DFT results

W₃Pb/Al₂O₃; r2SCAN meta-GGA (remark: a learned potential made the glass); Φ_m of the separated electrode 4.167 eV; unrelaxed work of separation 0.481 J m-2
junction between InAs and GaSb, (110) orientation, at the in-plane lattice constant of GaSb; HSE06+SOC; band offset CBM(GaSb) − CBM(InAs) 0.931 eV; band offset VBM(InAs) − VBM(GaSb) -0.591 eV; calculated bandgap of InAs 0.253 eV; calculated bandgap of GaSb 0.593 eV; vs experiment: the interface of GaSb with InAs: valence band offset 0.51 eV (GaSb's edge is the higher, (100) face, derived from measured 0.150 eV band overlap, superlattice optical absorption); the interface of InAs with GaSb: conduction band offset 0.88 eV (GaSb's edge is the higher, 300 K)